Computed values

glassy SiO_x at x = 1.5 (Si44O66 structural model), reaction Si-Si + H2 → Si-H + H-Si of one molecule with one Si-Si bond, at one 2.34 Å bond picked as typical, with the attacked Si bonded to 2 O and 2 Si, and the leaving Si to 4 Si at angles of 96°, 97° and 104° to the bond, at the transition state by r²SCAN+rVV10 (remark: the glass is a bond-switching model; other bonds change too) → ν_imag (rest of the glass frozen) 612 cm^-1, distance d between the Si at the site of attack and the leaving Si 2.68 angstrom, distance between the attacked Si and the attacking H of the molecule 1.76 angstrom, interatomic distance between the reacting molecule's attacking H and the migrating H 1.28 angstrom, separation between the departing silicon and the hydrogen being transferred 1.68 angstrom
LaAlO3 (amorphous), reaction La-O + H2 → La-H + H-O of one molecule with one La-O bond, saddle-point configuration, typical La–O bond 2.5 Å, attacked La with 8 O, leaving O bonded to 1 Al and 3 La, angles to the bond 92°, 98° and 104° by r²SCAN+rVV10 (remark: a learned potential made the glass; other bonds change too; leaves out any barrier to the bond's final parting) → ν_imag (rest of the glass frozen) 521 cm^-1, r(La_attacked–O_leaving) 2.66 angstrom, distance between the attacked La and the attacking H of the molecule 2.62 angstrom, interatomic distance between the reacting molecule's attacking H and the migrating H 1.83 angstrom, separation between the departing oxygen and the hydrogen being transferred 0.98 angstrom
CaMgSi2O6 (amorphous), reaction Mg-O + NH3 → Mg-NH2 + H-O of one molecule with one Mg-O bond, at one 1.97 Å bond picked for a low product, with the attacked Mg bonded to 4 O, and the leaving O to 1 Si and 2 Mg at angles of 112° and 125° to the bond, at the transition state by r²SCAN+rVV10 (remark: a learned potential made the glass; other bonds change too; the attacked bond doesn't fully break) → ν_imag (rest of the glass frozen) 423 cm^-1, r(Mg_attacked–O_leaving) 2.13 angstrom, Mg–N_mol distance at the attacked Mg 2.16 angstrom, separation of the migrating hydrogen from the molecule-derived nitrogen 2.00 angstrom, separation between the departing oxygen and the hydrogen being transferred 0.98 angstrom
phosphosilicate glass (PSG) with P:Si = 1:8 (Si32P4O74 model), reaction P=O + H2 → P(H)-OH of one molecule with one P=O bond, at one 1.45 Å bond picked for a low transition state, with the attacked P bonded to 4 O, and the double bond's O to 1 P, at the transition state by r²SCAN+rVV10 (remark: the glass is a bond-switching model; other bonds change too; the highest of 2 saddles; a higher saddle may lie on the way) → ν_imag (rest of the glass frozen) 322 cm^-1, P–O distance for the attacked P and the double-bonded O 1.51 angstrom, distance between the attacked P and the attacking H of the molecule 2.52 angstrom, interatomic distance between the reacting molecule's attacking H and the migrating H 1.03 angstrom, double-bond-O to transferred-H distance 1.18 angstrom
Si52N56H16 model of Si-rich a-SiN:H with 13% hydrogen content, reaction Si-Si + NH3 → Si-NH2 + H-Si of one molecule with one Si-Si bond, at one 2.6 Å bond picked for a low transition state, with the attacked Si bonded to 2 N and 2 Si, and the leaving Si to 1 N and 3 Si at angles of 109°, 112° and 126° to the bond, at the transition state by r²SCAN+rVV10 (remark: the glass is a bond-switching model; a higher saddle may lie on the way) → ν_imag (rest of the glass frozen) 1141 cm^-1, distance d between the Si at the site of attack and the leaving Si 3.22 angstrom, Si–N_mol distance at the attacked Si 1.83 angstrom, separation of the migrating hydrogen from the molecule-derived nitrogen 1.27 angstrom, separation between the departing silicon and the hydrogen being transferred 1.76 angstrom
hydrogenated amorphous silicon, with 10% H (modelled as H12Si108), reaction Si-H + H2S → Si-SH + H2 of one molecule with one Si-H bond, at one 1.5 Å bond picked for a low transition state, with the attacked Si bonded to 1 H and 3 Si, and the leaving H to 1 Si, at the transition state by r²SCAN+rVV10 (remark: a learned potential made the glass; the highest of 3 saddles; a higher saddle may lie on the way; the gap nearly closes, so one determinant may be unreliable) → ν_imag (rest of the glass frozen) 181 cm^-1, r(Si_attacked–H_leaving) 3.53 angstrom, Si–S_mol distance at the attacked Si 2.89 angstrom, separation of the migrating hydrogen from the molecule-derived sulfur 3.46 angstrom, H(leaving)–H(transferred) distance 0.75 angstrom
MgSiO3 (amorphous), reaction Mg-O + NH3 → Mg-NH2 + H-O of one molecule with one Mg-O bond, saddle-point configuration, typical Mg–O bond 2.19 Å, attacked Mg with 6 O, leaving O bonded to 1 Si and 3 Mg, angles to the bond 90°, 90° and 99° by r²SCAN+rVV10 (remark: a learned potential made the glass; other bonds change too; leaves out any barrier to the bond's final parting; a higher saddle may lie on the way) → ν_imag (rest of the glass frozen) 356 cm^-1, r(Mg_attacked–O_leaving) 2.33 angstrom, Mg–N_mol distance at the attacked Mg 2.14 angstrom, separation of the migrating hydrogen from the molecule-derived nitrogen 2.47 angstrom, separation between the departing oxygen and the hydrogen being transferred 1.17 angstrom
amorphous GeS2, reaction Ge-S + HCl → Ge-Cl + H-S of one molecule with one Ge-S bond, at one 2.34 Å bond picked for a low transition state, with the attacked Ge bonded to 2 S, and the leaving S to 2 Ge at an angle of 83° to the bond, at the transition state by r²SCAN+rVV10 (remark: a learned potential made the glass) → ν_imag (rest of the glass frozen) 385 cm^-1, r(Ge_attacked–S_leaving) 2.51 angstrom, Ge–Cl_mol distance at the attacked Ge 2.65 angstrom, separation of the migrating hydrogen from the molecule-derived chlorine 1.56 angstrom, separation between the departing sulfur and the hydrogen being transferred 1.62 angstrom
Si42C10O64 model of amorphous silicon oxycarbide containing 9 at.% carbon and no hydrogen, reaction Si-C + CH3OH → Si-OCH3 + H-C of one molecule with one Si-C bond, at one 1.94 Å bond picked for a low transition state, with the attacked Si bonded to 3 O and 1 C, and the leaving C to 4 Si at angles of 106°, 110° and 114° to the bond, at the transition state by r²SCAN+rVV10 (remark: the glass is a bond-switching model) → ν_imag (rest of the glass frozen) 179 cm^-1, r(Si_attacked–C_leaving) 2.90 angstrom, Si–O_mol distance at the attacked Si 1.76 angstrom, separation of the migrating hydrogen from the molecule-derived oxygen 1.00 angstrom, separation between the departing carbon and the hydrogen being transferred 1.95 angstrom
In2O3 (amorphous), reaction In-O + NH3 → In-NH2 + H-O of one molecule with one In-O bond, saddle point, typical In–O bond of 2.16 Å (attacked In: 6 O, leaving O: 4 In at 100°, 110°, 127° to the bond) by r²SCAN+rVV10 (remark: a learned potential made the glass; other bonds change too) → ν_imag (rest of the glass frozen) 346 cm^-1, r(In_attacked–O_leaving) 3.27 angstrom, In–N_mol distance at the attacked In 2.21 angstrom, separation of the migrating hydrogen from the molecule-derived nitrogen 1.19 angstrom, separation between the departing oxygen and the hydrogen being transferred 1.31 angstrom
InGaZnO4 (amorphous), reaction Ga-O + CH3OH → Ga-OCH3 + H-O of one molecule with one Ga-O bond, transition state at one 1.84 Å bond chosen for its low TS energy, attacked Ga coordinated by 4 O, leaving O by 3 Ga at 114° and 152° to that bond by r²SCAN+rVV10 (remark: a learned potential made the glass; other bonds change too; the attacked bond doesn't fully break; a higher saddle may lie on the way) → ν_imag (rest of the glass frozen) 244 cm^-1, r(Ga_attacked–O_leaving) 1.94 angstrom, Ga–O_mol distance at the attacked Ga 2.48 angstrom, separation of the migrating hydrogen from the molecule-derived oxygen 1.20 angstrom, separation between the departing oxygen and the hydrogen being transferred 1.21 angstrom